Simulation summary

| Compound | Symmetry | System | Theory | Remark | Result |
|---|---|---|---|---|---|
| (111)-oriented Co₃S₄ surface | Fd3̄m | outermost layer a half layer of Co, subsurface S, from the bulk band edges | HSE06 hybrid DFT | - | electron affinity 5.23 eV |
| C₁₀H₁₄B₂CdCl₄N₂O₄ | P1̄ | V_H, Wyckoff 2i, x = 0.47, y = 0.52, z = 0.9, at equilibrium with the decomposition phases | r2SCAN+rVV10 with HSE06 band edges | - | formation energy with Fermi level at valence band top (charge +1) -0.35 eV; formation energy with Fermi level at valence band top (charge -1) 5.46 eV |
| YAgSn2Se4 | P2/m | (100) surface, ending in half a plane of AgSn over 2 Se | r2SCAN+rVV10 | - | outer atoms move out from slab middle (Ag) -1.07 Å; outer atoms move out from slab middle (Sn) -0.29 Å |
| InTe | R3̄m | Sb_Te | DD-RSH-CAM | - | transition level above valence band (0/-1) 0.03 eV; transition level below conduction band (0/-1) 1.15 eV |
| SrIn3 | P63/mmc | (10-11) surface, ending in 2 In over Sr | r2SCAN meta-GGA | - | surface energy 0.58 J/m² |
| (111)-oriented AlZrSbO₆ surface | P4₂nm | outermost layer O, subsurface Sb, from the bulk band edges | HSE06 hybrid DFT | - | electron affinity 3.28 eV |
| AlAs | - | Si_Al-V_As pair | HSE06 hybrid DFT | Si_Al–v_As can rearrange into a lower defect | net spin moment (charge +2) 0 μB; net spin moment (charge 0) 0 μB; net spin moment (charge -1) 1 μB |
| (011̄)-oriented C₃₆H₃₄N₂NiO₆ surface | P1̄ | outermost layer H, subsurface H (out of C₂OH), H, CH, H, H (out of CH₂), C₂H (out of C₃H₂), C (out of CN), N (out of CN), CH (out of C₃H₂), CH (out of CH₂), H, C, C₂O (out of C₂OH) and 3 H, from the bulk band edges | HSE06 hybrid DFT | - | ionization energy 5.06 eV |
| (101̄1)-oriented Ho₂Zn₁₇ surface | R3̄m | outermost layer a half layer of Zn, subsurface 2 Zn | r2SCAN meta-GGA | - | tensile surface stress averaged over directions 1.0 N/m |
| hexagonal BN | - | C_N-Mg_B pair | HSE06 hybrid DFT | - | binding energy (positive if they attract) (C_N(0) + Mg_B(+1) → C_N–Mg_B(+1)) 0.86 eV; binding energy (positive if they attract) (C_N(0) + Mg_B(0) → C_N–Mg_B(0)) 1.07 eV |
| LiPrO₂ | P2₁/c | Li_Pr | r2SCAN with HSE06 band edges | further charges may be stable | zero phonon line (electron capture at charge -1) 3.78 eV; relaxation energy (electron capture at charge -1) 1.18 eV; mean phonon energy (electron capture at charge -1) 46 meV; lower bound on the Huang Rhys factor (electron capture at charge -1) 25.4; classical barrier to nonradiative capture (electron capture at charge -1) 1.44 eV; emission peak if radiative (electron capture at charge -1) 2.60 eV |
| (110)-oriented Zn₄SeS₃ surface | P4̄3m | outermost layer Zn₂SeS, subsurface Zn₂S₂, from the bulk band edges | r2SCAN meta-GGA | - | electron affinity 3.86 eV |
| β-Ga₂O₃ | C2/m | Arᵢ, at the chemical potential limit most favorable to the defect | r2SCAN with HSE06 band edges | further charges may be stable | formation energy with Fermi level in mid gap 6.74 eV |
| 4H-SiC | P6₃mc | F_C-Mg_Si pair | HSE06 hybrid DFT | shallow levels aren't counted | highest stable charge 1 e; lowest stable charge -1 e |
| (0001)-oriented Sb₂TeSe₂ surface | R3̄m | outermost layer Se, subsurface Sb, from the bulk band edges | r2SCAN+rVV10 | - | electron affinity 4.78 eV |
| La₂ZnPdO₆ | P2₁/c | Al_Zn, chemical potentials set by the host's decomposition products | r2SCAN with HSE06 band edges | further charges may be stable | formation energy with Fermi level at valence band top (charge +1) -1.05 eV |
| Ti3AlN | Pm-3m | dilute Ni solute | r2SCAN meta-GGA | it replaces Al | heat of solution at saturation 0.61 eV; change of volume -4.1 Å³ per solute atom |
| Si2(CN2)N2 | Aea2 | interstitial Li, in equilibrium with the phases into which the crystal would decompose | r2SCAN with HSE06 band edges | further charges may be stable | formation energy with Fermi level at valence band top (charge +1) -1.88 eV |
| Mg₂Si₂As₃P | C2 | As_P, at the chemical potential limit most favorable to the defect | r2SCAN with HSE06 band edges | - | formation energy with Fermi level at valence band top (charge 0) 0.01 eV |
| (100)-oriented LaMgRh surface | Pnma | outermost layer a half layer of Mg, subsurface a half layer of Mg and La | r2SCAN meta-GGA | - | work function 2.80 eV |
| Zr₃TiN₄ | R3̄m | neutral V_Zr, 3a site (0, 0, 0), Zr-rich conditions | r2SCAN meta-GGA | - | formation energy 2.42 eV |
| Bi₂SiO₅ | Cmc2₁ | Al_Si | r2SCAN with HSE06 band edges | further charges may be stable | transition level above valence band (0/-1) 0.63 eV; transition level below conduction band (0/-1) 3.39 eV |
| Ba₂TeSe₂ | I4/mmm | I_Se, at the chemical potential limit most favorable to the defect | r2SCAN+rVV10 with HSE06 band edges | - | formation energy with Fermi level at valence band top (charge +1) 0.23 eV; formation energy with Fermi level at valence band top (charge 0) 1.30 eV; formation energy with Fermi level at valence band top (charge -1) 2.97 eV |
| AgCdInSe₃ | Cm | Co_In | r2SCAN+rVV10 with HSE06 band edges | - | transition level above valence band (0/-1) 0.18 eV; transition level below conduction band (0/-1) 0.55 eV |